Simulation summary

monoclinic Co₂Ni₂PtAl₅ in #10
functional: r²SCAN
E_f: -0.7 eV per atom